First-principles data

1. HfTaP2(1 0 5) surface [#44]: DFT-r2SCAN surface energy 1.88 J/m²
2. MgV2B6(01-12) surface [#166]: DFT-r2SCAN work function 4.01 eV